Calculations on PdNiIn3 (P-3m1) with PET-OMat-S (machine-learned potential) (remark: without LO-TO splitting) yield a highest optical phonon frequency at Γ of 206 cm-1. With DFT-PBEsol, we obtain for Ti3AlO (titanium aluminum oxide) (Cmcm, orthorhombic) (remark: without LO-TO splitting) a highest optical phonon frequency at Γ of 544 cm-1. With DFT-PBEsol, we obtain for AlNb4C2As (P-6m2, hexagonal) (remark: without LO-TO splitting) a highest optical phonon frequency at Γ of 638 cm-1. Calculations on Li2SrSe2 (lithium strontium selenide) (P-3m1, trigonal) with DFT-PBEsol (remark: without LO-TO splitting) yield a highest optical phonon frequency at Γ of 353 cm-1. With MACE-MPA-0 (machine-learned potential), we obtain for Sr5N2Se2 (C2/m, monoclinic) (remark: without LO-TO splitting) a highest optical phonon frequency at Γ of 318 cm-1. Calculations on HgZn2S3 (mercury zinc sulfide) (P3m1, trigonal) with DFT (LDA) (remark: without LO-TO splitting) yield a highest optical phonon frequency at Γ of 355 cm-1. With DFT-PBEsol, we obtain for the Ta-Nb-Mo compound TaNb2Mo3 (Cmmm, orthorhombic) (remark: without LO-TO splitting) a highest optical phonon frequency at Γ of 245 cm-1. With DFT-PBEsol, we obtain for Zr2Pt2GaBi (I-42d) (remark: without LO-TO splitting) a highest optical phonon frequency at Γ of 228 cm-1.